Calculated properties

optB88-vdW run on WC-type RuB finished: V/N = 10.3 Å3/atom
AM05 run on Ti₄Mo₃Pt (Pmmm) finished: formation energy = -0.35 eV atom⁻¹